Simulation summary

SrLaIr2Ga2 (P-3m1), (11-20) surface, 4.3 Å film; DFT-HSE06; calculated band gap 0.00 eV